compound & symmetry & system & functional & result \\
\hline
Sr₂BN₂F & No. 62 & - & r²SCAN & effective longitudinal optical phonon frequency 49 meV \\
Mo₃WSe₈ & No. 187 & temperature: 600 K & r2SCAN+rVV10 & κ_lat (a axis) 25 W/m-K; κph ∥ b 25 W/m-K; lattice thermal conductivity along the c axis 0.77 W/m-K \\